Simulation summary

1. In2GaAlO6 (R3), at 5 GPa: GGA-PBE computed minimum direct band gap 2.180 eV
2. BaPbSn2O6 (Amm2): r²SCAN computed minimum direct band gap 2.483 eV